Simulation summary

| Formula | Space group | Functional | Photon energy at which the direct absorption coefficient reaches 1 μm⁻¹ [eV] | Computed absorption onset energy minus bandgap [eV] | Photon energy at which the direct absorption coefficient reaches 10 μm⁻¹ [eV] | Direct contribution to the absorption coefficient at 589 nm [per μm] | Photovoltaic efficiency limit of a 0.5 μm film from direct optical transitions [%] |
|---|---|---|---|---|---|---|---|
| trigonal MgAl2O4 | P3m1 | r2SCAN shifted to the HSE06 gap | 6.74 | 0.25 | 7.64 | 0.00 | 0.0 |
| monoclinic RbKSiTeS2 | C2/m | r2SCAN+rVV10 shifted to the HSE06 gap | 3.29 | 0.23 | 4.14 | 0.00 | 1.9 |
| C14H12MnN6O6 | P21/c | r2SCAN+rVV10 shifted to the HSE06 gap | 3.43 | 0.43 | 4.12 | 0.00 | 1.0 |
| Tl2SrNpF8 | Pmmm | r2SCAN shifted to the HSE06 gap | 3.91 | 0.45 | 6.61 | 0.00 | 0.4 |
| triclinic C26H46Si2 | P-1 | r2SCAN+rVV10 shifted to the HSE06 gap | 6.27 | 0.02 | 6.27 | 0.00 | 0.0 |
| trigonal AlCrWO6 | P-31c | r2SCAN+U shifted to the HSE06 gap | 3.57 | 0.12 | 3.85 | 0.00 | 1.0 |
| triclinic C14H22CoN4O12 | P-1 | r2SCAN+rVV10 shifted to the HSE06 gap | 4.04 | 0.09 | 4.09 | 0.00 | 0.0 |
| monoclinic C2H6N2O2 | P2_1/c | r2SCAN+rVV10 shifted to the HSE06 gap | 6.71 | 0.23 | 6.94 | 0.00 | 0.0 |